DFT results

* hexagonal ZrReSi (space group P-62m): r2SCAN electron-phonon resistivity at 300 K 46 μΩ·cm
* hexagonal Zr$_{3}$SiC$_{2}$ (space group P6$_{3}$/mmc): r2SCAN electron-phonon resistivity at 300 K 32 μΩ·cm
* Zr2TcIn (space group P4/mmm): r2SCAN electron-phonon resistivity at 300 K 33 μΩ·cm
* tetragonal Li$_{2}$PtH$_{2}$ (space group I4/mmm): PBEsol electron-phonon resistivity at 300 K 6 μΩ·cm
* rhombohedral SrCu$_{2}$Ga (space group R-3m): r2SCAN electron-phonon resistivity at 300 K 14 μΩ·cm
* C49 TiSi$_{2}$ (space group Cmcm): PBEsol electron-phonon resistivity at 300 K 16 μΩ·cm [expt.: resistivity 75 μΩ cm (C49, approximate)]
* tetragonal LiPd$_{2}$Cd (space group P4/mmm): r2SCAN electron-phonon resistivity at 300 K 4 μΩ·cm
* δ-AuSn: r2SCAN electron-phonon resistivity at 300 K 12 μΩ·cm [expt.: resistivity 11.1 μΩ cm (298 K)]
* cubic ScNiZnAl (space group F-43m): PBEsol electron-phonon resistivity at 300 K 25 μΩ·cm
* Ti2CN (space group R-3m): r2SCAN electron-phonon resistivity at 300 K 13 μΩ·cm
* tetragonal LiLaBi$_{2}$ (space group P4/nmm): PBEsol electron-phonon resistivity at 300 K 28 μΩ·cm
* orthorhombic NaLiNiH$_{4}$ (space group Pmmm): PBEsol electron-phonon resistivity at 300 K 10 μΩ·cm
* La3TlN (space group Pm-3m, cubic): r2SCAN electron-phonon resistivity at 300 K 42 μΩ·cm
* cubic Lu$_{2}$RhIr (space group Fm-3m): PBEsol electron-phonon resistivity at 300 K 5 μΩ·cm
* hexagonal ThGa$_{2}$ (space group P6/mmm): PBEsol electron-phonon resistivity at 300 K 18 μΩ·cm
* tetragonal Cs$_{3}$Ga$_{8}$Sn (space group I-4m2): PBEsol electron-phonon resistivity at 300 K 132 μΩ·cm
* hexagonal LiThB (space group P-62m): r2SCAN electron-phonon resistivity at 300 K 141 μΩ·cm
* tetragonal Ni$_{2}$Zn$_{3}$ (space group I4/mmm): PBEsol electron-phonon resistivity at 300 K 6 μΩ·cm
* BaAl2 (space group P6/mmm): r2SCAN electron-phonon resistivity at 300 K 63 μΩ·cm
* trigonal PtAuInSn (space group P3m1): PBEsol electron-phonon resistivity at 300 K 10 μΩ·cm
* tetragonal LuInGa$_{2}$ (space group P4/mmm): PBEsol electron-phonon resistivity at 300 K 12 μΩ·cm
* Fe2P-type Pd$_{2}$Ge: r2SCAN electron-phonon resistivity at 300 K 17 μΩ·cm
* hexagonal BaCuP (space group P6$_{3}$/mmc): PBEsol electron-phonon resistivity at 300 K 48 μΩ·cm
* orthorhombic Sr$_{4}$GaGe$_{3}$ (space group Pmm2): r2SCAN electron-phonon resistivity at 300 K 52 μΩ·cm
* hexagonal YbGa$_{2}$ (space group P6$_{3}$/mmc): PBEsol electron-phonon resistivity at 300 K 18 μΩ·cm
* trigonal LiYCu$_{2}$P$_{2}$ (space group P-3m1): r2SCAN electron-phonon resistivity at 300 K 38 μΩ·cm
* tetragonal ThPtSi (space group I4$_{1}$md): PBEsol electron-phonon resistivity at 300 K 102 μΩ·cm
* hexagonal YbGaAl (space group P6$_{3}$mc): r2SCAN electron-phonon resistivity at 300 K 18 μΩ·cm
* hexagonal SrNiAsH$_{2}$ (space group P6$_{3}$/mmc): r2SCAN electron-phonon resistivity at 300 K 17 μΩ·cm
* CrB-type TiB: r2SCAN electron-phonon resistivity at 300 K 15 μΩ·cm [expt.: TiB (rhombic, Pnma): resistivity 40 μΩ cm]
* ScRu2Sn (space group Fm-3m): r2SCAN electron-phonon resistivity at 300 K 32 μΩ·cm
* C11b Zr$_{2}$Cu: r2SCAN electron-phonon resistivity at 300 K 34 μΩ·cm